Computed values

Al₄ZnMgO₈ in No. 216 by r2SCAN meta-GGA (remark: doubtful: it includes the strain energy of another functional's geometry) → ZnAl₂O₄–MgAl₂O₄ mixing energy (Fd-3m endmembers as reference) -1.468 meV/atom